First-principles data

HSE06-D3(BJ)//r²SCAN+rVV10 with a CCSD(T) cluster correction gives the reaction O-SiMe(OMe)2* + H2O → O-SiMe(OH)(OMe)* + MeOH (co-reactant's ligand exchange; following O-H* + SiMe(OMe)3 → O-SiMe(OMe)2* + MeOH; the grafted Si is bonded to one O of the surface) on (101) face of α-cristobalite (SiO2) bearing 4.9 single silanols (≡Si–OH) per square nanometre (1.63 nm² cell) (remark: not checked against measurements) an adsorption energy before reaction (negative if bound) of -0.69 eV, a reaction energy (from the separated reactants to the separated products) of 0.13 eV, a reaction energy (from the separated reactants to the adsorbed products, before desorption) of -0.67 eV and a desorption energy of the gaseous product of 0.79 eV.
HSE06-D3(BJ)//r²SCAN+rVV10 predicts that the etch step (*Ge)2(*GeH)Ge(OCH3) + H2O(g) → (*Ge)2Ge(OCH3)(OH) + *GeH2 (H2O breaking the Ge-Ge dimer bond) on H-Ge(100) surface (2×1, 1 H on each dimer atom) (1.28 nm² cell) (remark: not checked against measurements) has an adsorption energy before reaction (negative if bound) of -0.38 eV and a reaction energy (from the separated reactants to the product) of -0.07 eV.